We ran DFT (LDA) on Sc₈SnPb₃N₂ [Amm2] (remark: doubtful: it includes the strain energy of another functional's geometry) and found that its formation energy per atom is -1.17 eV per atom.

We ran SevenNet-l3i5 (machine-learned potential) on NbCrIr₆ [P4/mmm] and found that its formation energy per atom is -0.41 eV per atom.

We ran hybrid DFT (HSE06) on CsNa₂Sb [Fm3̄m] and found that its formation energy per atom is -0.43 eV per atom.

When Sc₄RuCo [P4/mmm] is calculated with DFT (LDA) (remark: doubtful: it includes the strain energy of another functional's geometry), the formation energy per atom is -0.35 eV per atom.

We ran MACE-MPA-0+D3(BJ) (machine-learned potential) on ScHf₂NbO₈ [I4̄m2] and found that its formation energy per atom is -3.21 eV per atom.

We ran DFT (r2SCAN) on SrLaZn2Si2 [P-3m1] and found that its formation energy per atom is -0.63 eV per atom.

When V₅Ir₄Pd [P4/mmm] is calculated with DFT (LDA) (remark: doubtful: it includes the strain energy of another functional's geometry), the formation energy per atom is -0.44 eV per atom.

When CuHg₂ScSe₄ [Cm] is calculated with DFT (PBEsol), the formation energy per atom is -0.56 eV per atom.

When La₂RhPdB₂N₂ [P4̄m2] is calculated with PET-OMat-S (machine-learned potential), the formation energy per atom is -1.10 eV per atom.

When TiSSe [C2] (C2-type ordering) is calculated with LAK (remark: doubtful: it includes the strain energy of another functional's geometry), the formation energy per atom is -1.16 eV per atom.

When Na2Li2ZrS2O2 [C2/m] is calculated with DFT (r2SCAN), the formation energy per atom is -2.04 eV per atom.

When ordered Mo₀.₅W₀.₅Ir₂Si [P4/mmm] is calculated with DFT (r2SCAN), the formation energy per atom is -0.43 eV per atom.

When Na3BiAs6Se12 [P-3] is calculated with MS1 (remark: doubtful: it includes the strain energy of another functional's geometry), the formation energy per atom is -0.39 eV per atom.

When TiCrIrZn [F4̄3m] is calculated with WC (remark: doubtful: it includes the strain energy of another functional's geometry), the formation energy per atom is -0.36 eV per atom.

When AlZr₅C₆ [C2/m] is calculated with DFT (r2SCAN), the formation energy per atom is -0.72 eV per atom.

When Ba₄Mg₃Al [P4/mmm] is calculated with AM05, the formation energy per atom is -0.03 eV per atom.

We ran hybrid DFT (HSE06) on ZrCu2Sb [P63/mmc] and found that its formation energy per atom is -0.22 eV per atom.

We ran r2SCAN+rVV10 on SrMnZnP [P4/nmm] (remark: doubtful: it includes the strain energy of another functional's geometry) and found that its formation energy per atom is -0.57 eV per atom.

As measured, SrB2F8 (phase not stated) has a formation enthalpy of -921 kcal/mol (298 K). We ran r2SCAN+rVV10 on SrB₂F₈ [P3̄m1] and found that its formation energy per atom is -3.46 eV per atom.

We ran DFT (LDA) on Hg₄MnSe₄Te [I4̄] and found that its formation energy per atom is -0.14 eV per atom.

We ran DFT (LDA) on ordered Hg₀.₄Mg₀.₆S₀.₈Se₀.₂ [I4̄m2] (remark: doubtful: it includes the strain energy of another functional's geometry) and found that its formation energy per atom is -0.98 eV per atom.

When WZnAl₂ [I4/mmm] is calculated with SCAN (remark: doubtful: it includes the strain energy of another functional's geometry), the formation energy per atom is -0.16 eV per atom.

When TiNb4C4 [I4/m] is calculated with vdW-DF-C09 (remark: doubtful: it includes the strain energy of another functional's geometry), the formation energy per atom is -0.75 eV per atom.

When W₃Pt [Pm3̄n] is calculated with optB88-vdW (remark: doubtful: it includes the strain energy of another functional's geometry), the formation energy per atom is 0.02 eV per atom.